Calculated properties

Compound & Space group & Case & measured & Functional & Result \\
\hline
TaVP2 & C2 & - & - & PET-OMat-S (machine-learned potential) & compression modulus 176 GPa \\
Mg3SeTe2 & C2/m & - & - & PBEsol & formation energy -0.95 eV per atom \\
tetragonal WSi2 & I4/mmm & under -0.5% of biaxial strain in the (001) plane & unstrained WSi2 (C11b, I4/mmm): a = 3.2, c = 7.81 Å & PBEsol & cell length a 3.188 Å; c 7.835 Å \\
Ag2HgSiTe4 & I-42m & - & - & PBEsol & volume per atom 30.6 Å^3/atom \\